Interstitial Hf in monoclinic HfO2 in P21/c (net spin 1 μB at charge +1 and 0 μB at charge 0, in a metastable form at charge +1) was studied in HISS (remark: such barriers missed their lab check, and real ones can be far lower), where its classical e⁻ capture barrier (CCD curve crossing, q_initial = +1) equals 0.06 eV and its nonradiative electron capture barrier in the Marcus approximation, charge state +1 before capture equals 0.04 eV. Ir on Si's site in beta-Si3N4 in P63/m (net spin 1 μB at charge 0 and 2 μB at charge -1) was studied in HISS (remark: the spin is unsure; from an extrapolated curve; such barriers missed their lab check, and real ones can be far lower), where its classical barrier for hole capture at charge state -1 (configuration-coordinate diagram) equals 1.60 eV. Within HISS, Feᵢ in 4H-SiC (total spin moment of 2 μB in the +2 charge state and 3 μB in the +1 charge state, with a metastable structure in the +2 charge state) (remark: a lower electronic state was found; from an extrapolated curve; such barriers missed their lab check, and real ones can be far lower) is found to have a classical barrier for hole capture at charge state +1 (configuration-coordinate diagram) of 0.00 eV. Moᵢ in Si (net magnetization 1 μB (q = +1), 0 μB (q = 0)) was studied in DD-r2SCAN (remark: from an extrapolated curve; such barriers missed their lab check, and real ones can be far lower), where its classical barrier for hole capture at charge state 0 (configuration-coordinate diagram) equals 0.14 eV.